Computed values

Crystal; System; Functional; Remark; Ta 4f7/2 binding energy (referenced to the Fermi level, calibrated to one measured line) [eV]
distorted, bare (100) slab of cubic TaN; "surface Ta atom (bonded to 5 N, and to C of the adsorbate; 0.5 Å below the adsorbate-free surface's top heavy atom; one of 2 alike) beside reacted InMe3 (split into CH3In (on Ta) and 2 × CH3 (on Ta)), adsorbed at a surface density of 0.65 × 10¹⁴ per cm²"; RPBE ΔSCF on r2SCAN+rVV10 geometries; "its lab check passed, but had no case like this; the thin slab distorts; the surface is metastable, as it has a lower form; the slab is probably too thin, so it may be 0.4 eV off; its calibration, in a metal, may not carry over; other products may be lower"; 23.67